- O-covered Mo(110) (0.50 ML, threefold sites, 2×1), N atom (bonded to 2 C and Hf, and to Mo of the surface; one of 2 alike) of intact adsorbed HfCp(NMe2)3, coverage 0.89 per nm²: PBEsol ΔSCF on r²SCAN+rVV10 geometries (remark: its lab check passed, but had no case like this; at best metastable, as a reacted form is lower) core-level N 1s binding energy (from the Fermi level, calibrated to one measured line) 398.31 eV
- Si3N4 (amorphous, 4.3 NH2 + 4.3 NH per nm²), N atom (bonded to 2 C and Mo; 3.1 Å above the adsorbate-free surface's top heavy atom; one of 2 alike) of intact adsorbed Mo(NMe2)4, coverage 0.86 per nm²: r²SCAN ΔSCF on r²SCAN+rVV10 geometries (remark: its lab check passed, but had no case like this; one small patch, and a learned potential made the glass; the surface is metastable, as it has a lower form; partly dissociated, with a bond stretched by over 18%; a bond of the surface opens) core-level N 1s binding energy (from the vacuum level of the adsorbate-free surface, calibrated to one measured line) 402.99 eV, core-level N 1s binding-energy shift (relative to the substrate's own line) 1.97 eV, initial-state part of the N 1s shift (relative to the substrate's own line) 2.13 eV, final-state (screening) part of the N 1s shift (relative to the substrate's own line) -0.16 eV
- amorphous SiO2 with 4.1 OH per nm², N atom (in C8H18MoN2; bonded to C and Mo; one of 2 alike) of the adsorbed product of the step O-H* + O-Mo(NtBu)2(NMe2)* → (O)2Mo(NtBu)2* + HNMe2 (earlier: Mo(NtBu)2(NMe2)2 binds at O-H and loses NMe2 as HNMe2), coverage 0.69 per nm²: r²SCAN ΔSCF on r²SCAN+rVV10 geometries (remark: its lab check passed, but had no case like this; one small patch, and a learned potential made the glass; the surface is metastable, as it has a lower form; the product may have lower forms) core-level N 1s binding energy (from the vacuum level of the adsorbate-free surface, calibrated to one measured line) 403.18 eV
- hydroxylated (-111) face of monoclinic-phase HfO2 bearing 2.3 terminal and 2.3 bridging OH groups per square nanometer, N atom (in C9H17HfN2O3; bonded to 2 C and Hf, and to Hf of the surface; one of 2 alike) of the adsorbed product of the step O-Hf(C5H5)(NMe2)2* + O3 → O-Hf(C5H5)(NMe2)(NMeCH2-OOOH)* (earlier: HfCp(NMe2)3 binds at O-H and loses NMe2 as HNMe2), coverage 0.76 per nm²: PBEsol ΔSCF on r²SCAN+rVV10 geometries (remark: its lab check passed, but had no case like this; the product may have lower forms) core-level N 1s binding energy (from the vacuum level of the adsorbate-free surface, calibrated to one measured line) 403.33 eV
- gaseous methylamine (MeNH2), N atom (bonded to 2 H and C), isolated molecule: PBEsol ΔSCF on r²SCAN+rVV10 geometries core-level N 1s binding energy (from the vacuum level, calibrated to one measured line) 405.15 eV, core-level N 1s binding-energy shift (relative to N bonded to 3 H in gaseous NH3) -0.37 eV
- GaN (10-10) face with all top gallium sites singly occupied by NH2 and all top nitrogen sites singly occupied by hydrogen, surface N atom (bonded to 2 H and Ga, and to Mo of the adsorbate; 0.2 Å above the adsorbate-free surface's top heavy atom) beside the adsorbed product of the step N-H* + MoO2Cl2 → N-MoO2Cl* + HCl, coverage 1.01 per nm²: HSE06 ΔSCF on r²SCAN+rVV10 geometries (remark: its lab check passed, but had no case like this; the product may have lower forms) core-level N 1s binding energy (from the vacuum level of the adsorbate-free surface, calibrated to one measured line) 402.91 eV, core-level N 1s binding-energy shift (relative to the substrate's own line) 1.73 eV
- TiSi2(001) (Strukturbericht C54, clean surface), N atom (bonded to 3 H, and to Ti of the surface) of intact adsorbed NH3, coverage 0.64 per nm²: RPBE ΔSCF on r²SCAN+rVV10 geometries (remark: its lab check passed, but had no case like this; the thin slab distorts; the surface is metastable, as it has a lower form) core-level N 1s binding energy (from the Fermi level, calibrated to one measured line) 400.63 eV
- clean Co(0001) surface, N atom (bonded to 2 C and Si, and to Co of the surface) of intact adsorbed SiMe3(NMe2), coverage 1.19 per nm²: r²SCAN ΔSCF on r²SCAN+rVV10 geometries (remark: its lab check passed, but had no case like this) core-level N 1s binding energy (from the Fermi level, calibrated to one measured line) 399.12 eV
- bare Si(100) in the p(2×2) buckled-dimer reconstruction, N atom (bonded to 2 H and N, and to Si of the surface) of intact adsorbed N2H4, coverage 0.85 per nm²: PBEsol ΔSCF on r²SCAN+rVV10 geometries (remark: at best metastable, as a reacted form is lower) core-level N 1s binding energy (from the vacuum level of the adsorbate-free surface, calibrated to one measured line) 406.99 eV
- clean Ir(111) surface, N atom (bonded to H and 2 C, and to Ir of the surface) of intact adsorbed pyrrole, coverage 0.98 per nm²: PBEsol ΔSCF on r²SCAN+rVV10 geometries (remark: its lab check passed, but had no case like this) core-level N 1s binding energy (from the Fermi level, calibrated to one measured line) 400.38 eV
- orthorhombic Hf0.5Zr0.5O2 thin film between (111)-oriented TiN electrodes, added N atom (bonded to 3 Ti at 2.08 to 2.27 Å and 2 Hf at 2.14 to 2.30 Å; 1.4 Å outside the electrode's outer plane that the polarization points away from) at N on O's site (1.4 Å outside the electrode's outer plane that the polarization points away from) in a stack: LAK ΔSCF on r²SCAN geometries (remark: atoms' shifts narrowly missed their lab check; one small model of the interface; the stack's own moments are left out) core-level N 1s binding energy (from the Fermi level, calibrated to one measured line) 396.76 eV, core-level N 1s binding-energy shift (relative to the mean line inside the electrode without the defect) -0.23 eV
- Ru(0001), with a quarter layer of O in hcp hollows (2×2), N atom (in C6H18N3Si; bonded to 2 C and Si; one of 3 alike) of reacted SiH(NMe2)3 (split into C6H18N3Si (on O) and H (on Ru)), coverage 0.99 per nm²: r²SCAN ΔSCF on r²SCAN+rVV10 geometries (remark: its lab check passed, but had no case like this; other products may be lower; the hole is probably overscreened in this small cell) core-level N 1s binding energy (from the Fermi level, calibrated to one measured line) 398.90 eV